We ran DFT-PBEsol on a neutral Te vacancy (site 3 of 3) in a sheet of Bi2Te3 (30-atom cell) and found that its ionization energy is 4.81 eV.
We ran N12-SX on the (10-10) facet of rhombohedral Po (8.2 Å film) and found that its density of states within about 0.2 eV of the Fermi level is 0.228 states/eV per atom.
We ran HSE06+D3(BJ) on a nanosheet of Hf3SnS8 [P2/m] (2 layers) and found that its calculated smallest direct gap is 2.267 eV and its hole mass (harmonic mean over directions) is 0.413 m_e.
When the Bi_{Se} defect in a sheet of NbWS3Se (1 in 6) is calculated with r2SCAN-L, the density of states within about 0.4 eV of the Fermi level is 0.431 states/eV per atom.
When the (100) facet of Mn2AlSi [I4/mmm] (3.7 Å film) is calculated with DFT-HSE06 (remark: doubtful: it includes the strain energy of another functional's geometry), the surface energy is 0.89 J/m2.
We ran DFT-HSE06 on the neutral Va_{Au} defect (site 3 of 3) in ordered SrAu2In0.5Ga1.5 [P-4m2] (30-atom cell, from the pure elements) (remark: doubtful: it includes the strain energy of another functional's geometry) and found that its defect formation energy is 1.41 eV.
We ran rev-vdW-DF2 on the (110) surface of TaWMoSi6 [I4mm] (6.8 Å film) and found that its density of states within about 0.2 eV of the Fermi level is 0.656 states/eV per atom.
We ran r2SCAN+D3(BJ) on AlIn3Se4 [Cm] and found that its hole mass (harmonic mean over directions) is 0.304 m_e, its shear modulus (Hill average) is 15.71 GPa, its Young's modulus (Hill average) is 39.56 GPa, its energy of mixing from InSe and AlSe in the R3m structure is 2.58 meV/atom and its Poisson's ratio (Hill average) is 0.259.